Computed values

Calculations on a surface Ta atom (bonded to 10 Ta, and to N of the adsorbate; 0.2 Å above the adsorbate-free surface's top heavy atom; one of 2 alike) beside intact adsorbed HfCp(NMe2)3 on Ta(110) (clean surface) (adsorption density 0.81 nm⁻²) with RPBE ΔSCF on r2SCAN+rVV10 geometries (remark: its lab check passed, but had no case like this; partly dissociated, with a bond stretched by over 18%) yield a Ta 4f7/2 BE (vs. E$_{F}$, one-point calibration to experiment) of 21.96 eV and a Ta 4f7/2 binding energy shift relative to the substrate peak of 0.40 eV.